First-principles data

1. O interstitial in an amorphous In-Ga mixed oxide (In:Ga = 3:1 by moles of metal), charge -2, as an oxide ion, with O bonded to Ga at 1.82 Å, In at 2.13 Å, In at 2.19 Å, In at 2.37 Å: r2SCAN (remark: a learned potential made the glass) highest harmonic frequency from a partial Hessian of the defect atoms only 680 cm⁻¹, Bader partial charge on that oxygen -1.30 e
2. CH3CCH adsorbate on D0₂₃-type ZrAl3(110), Al termination: rev-vdW-DF2 adsorption zero-point energy difference, adsorbed minus free state 0.04 eV, sum of net atomic Bader charges over the adsorbate -2.05 e, ΔΦ upon adsorption (1 adsorbate per 1.47 nm²) -0.19 eV, highest-frequency harmonic mode of the adsorbate 2969 cm⁻¹
3. bare monoclinic-phase HfO2 (-111) substrate, Nb atom (in Cl4Nb; bonded to 4 Cl, and to 2 O of the surface) of reacted NbCl5 (split into Cl4Nb (on Hf and O) and Cl (on Hf)), areal coverage of 0.76 per square nanometer: r2SCAN on r2SCAN+rVV10 geometries (remark: other products may be lower) ground-state q_Bader(Nb) 2.54 e
4. hydroxylated wurtzite ZnO(0001), with 5.6 bridging OH per nm², surface Zn atom (bonded to 3 O, and to N of the adsorbate; 1.3 Å below the adsorbate-free surface's top heavy atom) beside intact adsorbed trisilylamine, coverage 0.92 per nm²: r2SCAN ΔSCF on r2SCAN+rVV10 geometries (remark: its lab check passed, but had no case like this; the slab has an unscreened polarization field; the slab's own field lowers the top's lines by roughly 0.2 eV against the substrate's; its calibration, in a metal, may not carry over; at best metastable, as a reacted form is lower; a bond of the surface opens) Zn 2p3/2 core-level binding energy (CLBE, from the surface's pre-adsorption vacuum level, aligned to one measured peak) 1024.52 eV
5. gas-phase reaction Rh(C2H4)2(acac) + Si2H6 → Rh(C2H4)2(SiH3)2(acac), acac: acetylacetonate: PW6B95-D3(BJ)//ωB97X-D3(BJ) (remark: the same calculation in ωB97M-V missed its lab check on activation energies) enthalpic barrier at 298 K from infinitely separated reactants along the singlet reaction path 43.2 kJ mol⁻¹
6. cubic Al (space group Fm-3m), interstitial S (S_i), H2S/H2 atmosphere at 1 bar per gas, in the absence of compound formation: PBEsol on rescaled r2SCAN geometries (remark: not checked against measurements) log10 of the equilibrium concentration of dissolved S in atoms per host atom at 100 °C -26.1, log10 of the equilibrium concentration of dissolved S in atoms per host atom at 400 °C -15.5, log10 of the equilibrium concentration of dissolved S in atoms per host atom at 800 °C -10.5
7. gaseous SbMe(NEtMe), name: (ethylmethylamido)(methyl)antimony: ωB97M-V//ωB97X-D3(BJ) (remark: not checked against measurements) ionization energy (adiabatic) 6.34 eV
8. monolayer WSe2, one impact of a neutral 15 eV Ar atom, θ = 0°, impact point 0.1 Å from the topmost atom, Se, trajectory 0.10 Å from top-level Se and 1.81 Å from W lying 1.7 Å beneath the top, T = 0 K, depth measured downward from the host's top atom, negative above it: r2SCAN molecular dynamics (remark: one trajectory, not a mean) slab KE at t = 68.4 fs 5.25 eV, slab KE at t = 86.9 fs 8.20 eV, slab KE at t = 105.4 fs 5.83 eV, slab KE at t = 151.3 fs 2.60 eV, slab KE at t = 662.5 fs 3.72 eV
9. single tantalum atom on the (0001) face of rhenium: r2SCAN+rVV10 dTS(ad–Re), shortest, lowest-barrier hop 2.40 Å, transition-state height above the clean surface's topmost atom, for the lowest-barrier hop 1.89 Å, net Bader charge at the saddle point of the lowest-energy hopping path 0.60 e, adatom spin moment magnitude (Hirshfeld) at the lowest-barrier hopping saddle point 0.00 μ_B
10. short-circuited CoSi2(001)/HfO2(001)/CoSi2(001) capacitor with a ferroelectric Pca2_1 film and Co-terminated electrodes, 8 cation planes thick, fluorite-type CoSi2 strained to fit the film, abrupt single-domain model, polarization counted from cubic fluorite, polarized from bottom to top, with one O moved from the film's outermost layer into the electrode at the bottom interface, one per 52 Å², neutral cell: r2SCAN+rVV10 (remark: this method missed its lab check; the electrode is strained by up to 5.6%) film-to-electrode O transfer energy ΔE 2.94 eV
11. the gas-phase dissociative electron attachment e⁻ + MoCp(OH)2 → Mo(OH)2 + Cp⁻: CCSD(T)//ωB97X-D3(BJ) (remark: not checked against measurements; a ground state's spin is unsure) thermodynamic threshold (T = 0 K) 1.86 eV
12. the reaction MoOCl3* → MoCl3* + O* on Mo(110) precovered with 10.7 H per nm², 1.12 nm² cell: RPBE//rev-vdW-DF2 (remark: it may split as it lands) activation energy (Ea) relative to the adsorbed reactant state 0.23 eV
13. Al(CH3)2Cl adsorbate on the Al termination of Al3Ta(110) with an existing CH3O adlayer (8.6 CH3O nm⁻²), 1.4 nm² of surface per periodic cell: RPBE//rev-vdW-DF2 (remark: the same calculation in rev-vdW-DF2 missed its lab check on clean surfaces; an adsorbed state may be short-lived; the layer has a lower arrangement that the search missed) binding energy to the surface (negative if bound) 0.22 eV
14. SiBr2I2* → SiBr2I* + I* on Si-terminated ZrSi2(021) (c < a < b): rev-vdW-DF2 Si-I bond length in the transition state (breaking bond) 2.82 Å, magnitude of the imaginary vibrational wavenumber at the saddle point, slab kept rigid 14 cm⁻¹, q_Bader(ads) at the TS -0.39 e, ΔE_ZPE‡ for the forward reaction -0.01 eV
15. single Au adatom at a type-A step edge (square microfacet) of Ru(0001): transition-state theory on PBEsol (remark: the same calculation in r2SCAN+rVV10 missed its lab check on barriers) adatom jump rate per path on the terrace at 25 °C 1.2e+10 s⁻¹, adatom jump rate per path on the terrace at 100 °C 2.8e+10 s⁻¹
16. aluminum nitride (AlN), Hf-for-Al substitution neighboring a Ca-for-Al substitution (Hf_Al–Ca_Al), q = 0: r2SCAN QTAIM charge of a single Al atom 3.8 Å away from the defect centre 2.39 e, QTAIM charge of a single Al atom 4.2 Å away from the defect centre 2.40 e, QTAIM charge of a single N atom 4.3 Å away from the defect centre -2.39 e, mean Bader charge on 2 Al atoms at 4.5 Å from the defect centre 2.40 e, mean Bader charge on 2 Al atoms at 4.6 Å from the defect centre 2.40 e, QTAIM charge of a single Al atom 6.2 Å away from the defect centre 2.40 e
17. gallium nitride (GaN), Au-for-Ga substitution (Au_Ga), -2 charge state, excluding phonon scattering by free carriers, isotropic average: PBEsol (partly with r2SCAN force constants) + T-matrix and Boltzmann transport (remark: the same calculation in r2SCAN missed its lab check on dopants that give free carriers; the defect's scattering is probably a little low; from a small supercell, whose images affect the defect strongly; rough, as an atom is too loosely held to be harmonic) lattice thermal conductivity at 300 K for a defect concentration of 1 × 10¹⁷ cm⁻³ 222 W/(m K), 300 K lattice thermal conductivity at a defect density of 1E18 cm-3 210 W/(m K), kL (300 K, defect conc. 1e19 cm⁻³) 161 W/(m K), κph (T = 300 K, N_def = 1 × 10²⁰ cm⁻³) 65.9 W/(m K), lattice thermal conductivity κL (300 K, 1e21 defects/cm³) 17.5 W/(m K)
18. MoSi2 (space group I4/mmm), interstitial H, under 1 bar of H2, if no compound forms: RPBE on rescaled r2SCAN geometries (remark: not checked against measurements) log10 of the equilibrium concentration of dissolved H in atoms per host atom at 100 °C -21.2, log10 of the equilibrium concentration of dissolved H in atoms per host atom at 400 °C -13.3, log10 of the equilibrium concentration of dissolved H in atoms per host atom at 800 °C -9.6
19. cubic niobium carbide (NbC) (space group Fm-3m), N hopping between interstitial positions, at the highest-energy saddle point for 3D diffusion, N coordinated by 4 C and 4 Nb: r2SCAN Bader charge on N -1.24 e, nitrogen atomic volume V from Bader partitioning 7.6 Å3
20. amorphous In-Ga oxide (In:Ga = 1:1), O atom (bonded to 3 In and 1 Ga; 3.22 Å from the defect) at an O vacancy (charge +2; the missing O was bonded to 3 In and 1 Ga; nearest metals In at 2.1 Å, Ga at 2.2 Å, In at 2.3 Å, In at 2.6 Å and Ga at 3.4 Å): LAK on r2SCAN geometries (remark: such values missed their lab check; a learned potential made the glass) electric quadrupole coupling constant C_Q of the O-17 nucleus 3.91 MHz
21. Er-doped m-Hf0.5Zr0.5O2 (P21/c), 6.25 cat% Er, with 1.56% compensating O vacancies, polar-phase (001) in-plane lattice, ε∥ = -2%, this phase in its lowest-energy epitaxial orientation, single quasirandom Hf15Zr15Er2O63 supercell: r2SCAN+rVV10 Q_Bader(Er), mean 2.19 e
22. Ca at the coincidence boundary between Mo (001) and TiN (001), solute replacing Mo, d = 1.2 Å from the interface plane, solute density 1/0.79 nm⁻², coincidence cell 8:9, twist 45°, ε(TiN) = -0.7%, -0.7%: r2SCAN (remark: not checked against measurements; an idealized interface, with no sites tried inside the TiN) energy change on moving the solute from a substitutional site in bulk Mo to the segregation site -1.92 eV
23. a-In–Ga–Zn–O with cation ratio In:Ga:Zn = 4:1:1, In atom (bonded to 5 O at 2.05 to 2.24 Å), quenched, defect-free, sample ID 7: r2SCAN with semicore states (remark: such values missed their lab check, which had only other elements; a learned potential made the glass) indium-115 quadrupolar coupling C_Q -123 MHz
24. amorphous SiO2 with 4.1 OH per nm², reaction O-H* + (O)2Zr(NEtMe)2* → (O)3Zr(NEtMe)* + HNEtMe (later ligand exchange; following O-H* + Zr(NEtMe)4 → O-Zr(NEtMe)3* + HNEtMe and then O-H* + O-Zr(NEtMe)3* → (O)2Zr(NEtMe)2* + HNEtMe; the grafted Zr is bonded to two O of the surface), 1.45 nm² cell: HSE06-D3(BJ)//r2SCAN+rVV10 with a ωB97M-V cluster correction (remark: not checked against measurements; may be largely strain; one patch of a glass that a learned potential made) energy of reaction including desorption of the gaseous product 0.31 eV, reaction energy to the adsorbed products, before desorption -0.63 eV, volatile by-product desorption energy 0.95 eV
25. α-Al2O3 (space group R-3c), Re on Al's site, charge -2, atom: O with 3 Al at 1.77 to 1.90 Å and 1 Re at 2.16 Å, 2.2 Å from the defect: r2SCAN O Bader charge q (ground state) -1.61 e, change in O Bader charge relative to the perfect crystal 0.06 e
26. gas-phase reaction of Mo(N(CH3)2)4 with SiH2Cl2 to form Mo(N(CH3)2)3(SiHCl2) and HN(CH3)2: ωB97M-V//ωB97X-D3(BJ) (remark: not checked against measurements; part of the path wasn't followed, so the barrier may be higher) ΔHTS (298 K, singlet, step 1 of 2, vs. separated reactants) 81.3 kJ mol⁻¹
27. single boron atom on the (100) face of tantalum: PBEsol (remark: not checked against measurements) atomic adsorption energy with respect to the isolated atom (negative means binding) -7.834 eV
28. a-In–Ga–Zn–O with cation ratio In:Ga:Zn = 2:3:1, O atom (neighbours Ga at 1.86 Å (which has 4 O), Zn at 2.15 Å (5 O), In at 2.19 Å (5 O), In at 2.23 Å (6 O); 3.33 Å from the defect) at an O vacancy (charge 0; the missing O was bonded to 2 In and 2 Ga; nearest metals Ga at 1.7 Å, In at 1.9 Å, Ga at 2.6 Å, In at 2.7 Å and Ga at 3.6 Å), smeared by 1 eV, energy axis anchored to the peak position measured for ZnO: r2SCAN with a full core hole (remark: such values missed their lab check; a learned potential made the glass) O K-edge absorption onset at a cross section of 0.25 Mb 531.83 eV, centre of gravity of the oxygen K-edge X-ray absorption spectrum over 528–548 eV 538.55 eV, 1st peak energy in O K-XANES (of 4 peaks) 533.5 eV, position of the 2nd of 4 oxygen K-edge absorption peaks 535.3 eV, energy of the 3rd of 4 peaks in the O K-edge XAS spectrum 539.1 eV, energy position of peak 4 of 4 in the O K-edge X-ray absorption near-edge structure 546.3 eV
29. NbN (space group Fm-3m), under a constant hydrostatic pressure of 8 GPa, in tension along [100], other stresses relaxed, stress and strain counted from the hydrostatic state: r2SCAN (remark: in r2SCAN the structure is unstable, or nearly so, even before it's strained) transverse strain ε⊥ orthogonal to [010] and the load under an applied tensile strain of 1% -0.2 %, transverse strain ε⊥ orthogonal to [010] and the load under an applied tensile strain of 2.5% -0.4 %, transverse strain ε⊥ orthogonal to [010] and the load under an applied tensile strain of 5% -0.8 %, transverse strain ε⊥ orthogonal to [010] and the load under an applied tensile strain of 7.5% -1.3 %, transverse strain ε⊥ orthogonal to [010] and the load under an applied tensile strain of 10% -1.7 %, transverse strain ε⊥ orthogonal to [010] and the load under an applied tensile strain of 12.5% -2.0 %
30. ordered Hf0.5Zr0.5O2 (space group Pc), O vacancy neighboring a W-for-Hf substitution (V_O–W_Hf), polar orthorhombic phase, Hf and Zr in alternate (001) planes, charge 0, spin 1, on the O site with 2 Hf and 2 Zr at a mean 2.19 Å, about C1 symmetry, nucleus: Zr with 7 O at 2.04 to 2.29 Å, 3.46 Å from the atom with the most spin: r2SCAN on HSE06 geometries ∫(ρ↑ − ρ↓) dV over the atom's Voronoi cell 0.007 electrons
31. diamond cubic Si (space group Fd-3m), N on Si's site next to interstitial C, net spin 0 μB at charge +1 and 1 μB at charge 0: HISS (remark: the carrier changes its orbital on the way; such barriers missed their lab check, and real ones can be far lower) Eb,p (classical, CC diagram, q = 0 before capture) 0.18 eV, Marcus activation energy for hole capture by the defect in charge state 0 0.16 eV
32. isolated B adatom on clean β-Mo2N(001): RPBE (remark: not checked against measurements) atomic adsorption energy with respect to the isolated atom (negative means binding) -6.478 eV